the gas-phase ligand exchange MoO2Cl2 + SiH2Cl2 → MoH(O)2Cl + SiHCl3 by ωB97X-D3(BJ) => reaction entropy at 298 K and 1 bar 3.8 J/(mol K), zero-point contribution to the reaction enthalpy -2.1 kJ/mol
amorphous In-Ga-Zn oxide (In:Ga:Zn = 3:2:1), Ga atom (bonded to 5 O; to 4 O without the defect; 2.41 Å from the defect) at interstitial H (charge -1; as a hydroxyl; nearest metals Ga at 2.4 Å, In at 2.8 Å, In at 2.9 Å, In at 3.1 Å and Ga at 3.1 Å) by HSE06 on r²SCAN geometries (remark: such values missed their lab check; a learned potential made the glass; metals trap two of the electrons, and in HSE06 such forms are almost never as stable as charge +1; includes a lasting rearrangement of the glass) => quadrupole coupling C_Q of ⁷¹Ga -10.6 MHz
interstitial oxygen in amorphous InGaZnO4, at a site where it rests at charge 0 as a peroxide ion, with O bonded to Ga at 1.98 Å, Zn at 2.23 Å, In at 2.25 Å, and O bonded to Ga at 1.97 Å, Zn at 2.43 Å by DD-PBE0 (remark: a learned potential made the glass; not checked against measurements, and a related check on crystals missed; one site in one model) => transition level below conduction band (0/-2) 1.76 eV, transition level above valence band (0/-2) 1.68 eV
CsCl-type LuPd (Pm-3m) by HSE (remark: not checked against measurements) => product ρλ of resistivity and mean free path (constant mean free path) 8.39 ×10⁻¹⁶ Ω m²
the transition state of the gas-phase reaction Ru(tmm)(CO)2 + C6H5OH → RuH(OC6H5)(tmm)(CO)2, triplet path; second reactant: a molecular model of a phenolic hydroxyl; surface modeled: an oxidised carbon mask, or a resist; tmm: trimethylenemethane by ωB97X-D3(BJ) => H-O distance (breaking bond) 1.45 Å, H-O Mayer bond order (breaking bond) 0.34, Ru-H distance (forming bond) 1.70 Å, Ru-H Mayer bond order (forming bond) 0.54, Ru-O distance (forming bond) 2.13 Å, Ru-O Mayer bond order (forming bond) 0.36
aminated monoclinic HfO2(001), with 3.8 bridging NH2 and 3.8 bridging OH per nm², surface Hf atom (bonded to 5 O and N, and to N of the adsorbate; 1.2 Å below the adsorbate-free surface's top heavy atom) beside intact adsorbed aniline, coverage 0.95 per nm² by HSE06 ΔSCF on r²SCAN+rVV10 geometries (remark: its lab check passed, but had no case like this; the surface is metastable, as it has a lower form; its calibration, in a metal, may not carry over; less sure for a transition metal in a compound) => core-level Hf 4f7/2 binding energy (from the vacuum level of the adsorbate-free surface, calibrated to one measured line) 20.55 eV
SiMe3(OH) adsorbed on bare α-Al2O3(0001), coverage 0.73 per nm², reacted: split into SiC2H7O (on Al and O) and CH3 (on Al), 1 Si-C bond opened by rev-vdW-DF2//r²SCAN+rVV10 (remark: not checked against measurements; other products may be lower) => reactive adsorption energy from the gas (negative if exothermic) -1.83 eV
bare Ru(0001), reaction Ru(tmm)(CO)3 → C7H5O3Ru* + H* (by C-H scission; Ru(tmm)(CO)3 = tricarbonyl(trimethylenemethane)ruthenium) at a full inhibitor layer of iodoethane (bound by EtI → C2H4* + I* + ½ H2; 2.5 per nm²), 1.57 nm² cell by r²SCAN+rVV10 (remark: not checked against measurements) => reaction energy (from the separated reactants to the adsorbed products) 0.01 eV
amorphous AlN, one Ne atom, at one cell's bottleneck, in a ring of 4 Al and 4 N atoms, centred 1.68 Å from the nearest atom of the undisturbed glass, closest contact Ne to Al 2.04 Å by r²SCAN+rVV10 (remark: not checked against measurements; a learned potential made the glass; bonds of the glass change) => barrier to permeation (highest point of the easiest path through the glass, relative to the free gas) 3.88 eV, barrier to diffusion (highest point of the easiest path through the glass, relative to the lowest site) 2.72 eV, zero-point correction to the barrier to permeation 0.05 eV
hydroxylated α-cristobalite SiO2(101) (single silanols, 4.9 OH/nm²), Hf atom (in CH4Cl2HfN; bonded to N and 2 Cl, and to 2 O of the surface) of the adsorbed product of the step O-HfCl3* + MeNH2 → O-HfCl2(NHMe)* + HCl (earlier: HfCl4 binds at O-H and loses Cl as HCl), areal coverage of 0.61 per square nanometer by r²SCAN ΔSCF on r²SCAN+rVV10 geometries (remark: its lab check passed, but had no case like this; its calibration, in a metal, may not carry over; the product may have lower forms; less sure for a transition metal in a compound) => core-level Hf 4f7/2 binding energy (from the vacuum level of the adsorbate-free surface, calibrated to one measured line) 22.85 eV
Ti2InC MAX phase by PBEsol + Boltzmann transport (remark: the same calculation in r2SCAN missed its lab check) => phonon-limited resistivity at 295 K (along a) 8.22 μΩ cm, phonon-limited resistivity at 295 K (along c) 38.7 μΩ cm, phonon-limited resistivity at 295 K (averaged over directions) 11.1 μΩ cm
gas-phase reaction [Hf(OEt)4]2 → 2 Hf(OEt)4 by a collision-limit estimate on r²SCAN-D4//PBE0-D3(BJ) (remark: not checked against measurements) => log10 of an upper bound on the high-pressure rate constant in s⁻¹ (200 °C) 7.5, log10 of an upper bound on the high-pressure rate constant in s⁻¹ (300 °C) 10.3, log10 of an upper bound on the high-pressure rate constant in s⁻¹ (400 °C) 12.3
rutile titania (P42/mnm, no. 136), Mg(Ti), charge -1, spin 1/2, about Cs symmetry, nucleus: O with 3 Ti at 1.94 to 1.98 Å, 2.69 Å from the atom with the most spin, mean of 2 alike by HSE (remark: this charge is never the stable one) => net p spin on the atom (in its PAW sphere) 0.018 electrons
gas-phase dissociative ionization e⁻ + Ti(vinyl)4 → Ti(vinyl)3⁺ + C2H3 + 2 e⁻ by r²SCAN-D4//ωB97X-D3(BJ) (remark: not checked against measurements) => thermochemical threshold energy at 0 K 8.58 eV
free-standing (101) slab of monoclinic (P21/c) Hf0.5Zr0.5O2 with 8 cation layers, Hf and Zr ordered on alternating planes, unpassivated by one-shot HSE06 on r²SCAN+rVV10 orbitals and geometries (remark: not checked against measurements; the k-mesh can miss a band edge) => ionisation energy (mean of both faces) 7.08 eV, electron affinity (mean of both faces) 1.38 eV, calculated band gap (counting any surface states) 5.70 eV
gaseous Rh(OMe)3, name: trimethoxorhodium by binary-encounter-Bethe (BEB) theory on Hartree-Fock orbitals with an ωB97M-V threshold (remark: not checked against measurements; Hartree-Fock's electronic state may differ from DFT's) => total electron-impact ionization cross section at 70 eV 16.9 Å², total electron-impact ionization cross section at 100 eV 17.1 Å², total electron-impact ionization cross section at 200 eV 14.5 Å², total electron-impact ionization cross section at 500 eV 8.91 Å², total electron-impact ionization cross section at 1000 eV 5.51 Å²
Cu2O(100) with 5.6 bridging OH per nm² (a model of copper's native oxide), reaction Hf(OiPr)4 → Hf(OiPr)3* + OiPr* (with further changes of bonds; Hf(OiPr)4 = tetraisopropoxohafnium), 1.43 nm² cell by rev-vdW-DF2//r²SCAN+rVV10 (remark: r2SCAN+rVV10 missed its lab check on barriers; a lower path may exist; crowded by its periodic images) => transition-state energy (relative to the separated reactants) -0.54 eV
atomic H on the Ru/Si-terminated CsCl-type RuSi(110) surface, H at its most stable site, 1.4 atoms/nm² by RPBE on rescaled rev-vdW-DF2 geometries (remark: the same calculation in rev-vdW-DF2 missed its lab check on pure metals) => adsorption energy (H taken from gaseous ½ H2, negative if exothermic) -0.10 eV
4H-SiC (P63mc), As on Si's site next to interstitial H, 4H polytype, charge +1, spin 1/2, on the quasi-cubic site of Si, about Cs symmetry, nucleus: C with 3 Si at 1.89 to 1.91 Å and 1 As at 1.92 Å, 1.92 Å from the atom with the most spin, mean of 2 alike by r²SCAN on HSE06 geometries (remark: this charge is never the stable one) => net spin on the atom (in its Voronoi cell) 0.058 electrons
bare TiN(100), reaction SiMe2(NMe2)2 → SiMe2(NMe2)* + NMe2* (dissociative adsorption), 1.16 nm² cell by r²SCAN+rVV10 (remark: this method missed its lab check on barriers; crowded by its periodic images; its electronic state is in doubt) => activation barrier (from the adsorbed state) 0.41 eV, overall barrier (largest rise from any state to a later one) 0.41 eV
bare Mo(110), ordered monolayer of the amine C8H19N (R-NH2 → RNH2*, R = octyl), 4.09 molecules per nm², 2 per cell by r²SCAN+rVV10 on rev-vdW-DF2 geometries (remark: this kind of calculation missed its lab check; such changes were mostly too negative) => change in work function on coating -2.55 eV
NiAl(110) (clean surface), surface Al atom (bonded to 6 Ni and 4 Al, and to Cl of the adsorbate; 0.1 Å above the adsorbate-free surface's top heavy atom; one of 2 alike) beside reacted SiCl4 (split into Cl3Si (on Al and Ni) and Cl (on Al and Ni)), areal coverage of 1.08 per square nanometer by PBEsol ΔSCF on r²SCAN+rVV10 geometries (remark: its lab check passed, but had no case like this; other products may be lower) => core-level Al 2p3/2 binding-energy shift (relative to the substrate's own line) 0.39 eV
freestanding (211)-oriented antipolar Pbca ZrO2 thin film with a thickness of 5 cation layers, Miller indices referred to a 10.1 × 5.3 × 5.1 Å cell, under +1.5% biaxial strain, clean surfaces by r²SCAN+rVV10 (remark: not checked against measurements) => mean bond length in cation layer 1 (counted from the surface, mean of both faces) 2.130 Å, mean bond length in cation layer 2 (counted from the surface, mean of both faces) 2.160 Å, mean bond length in cation layer 3 (counted from the surface, mean of both faces) 2.161 Å
Pd2In (Pnma, no. 62), relaxed using the r2SCAN functional, b the shortest axis and c the longest by HSE => product ρλ of resistivity and mean free path (constant mean free path, along a) 22.1 ×10⁻¹⁶ Ω m², product ρλ of resistivity and mean free path (constant mean free path, along b) 11.3 ×10⁻¹⁶ Ω m², product ρλ of resistivity and mean free path (constant mean free path, along c) 10.3 ×10⁻¹⁶ Ω m², product ρλ of resistivity and mean free path (constant mean free path, from the conductivity's mean over directions) 13.0 ×10⁻¹⁶ Ω m²